Simulation summary

monoclinic C5Ge6 (#12)
functional: GGA-PBEsol
average distance from the Ge site to its 5 nearest neighbors: 2.179 Å